Computed values

clean Mo(110) surface, surface Mo atom (bonded to 10 Mo, and to O of the adsorbate; 0.1 Å above the adsorbate-free surface's top heavy atom; one of 3 alike) beside reacted MoO2Cl2 (split into ClMo (on Mo), 2 × O (on Mo) and Cl (on Mo)), coverage 0.89 per nm²
functional: r²SCAN+rVV10
remark: other products may be lower
Mo-Mo bond length (min): 2.60 Å
longest Mo–Mo bond length: 3.19 Å
molybdenum–oxygen bond distance to the adsorbate: 2.15 Å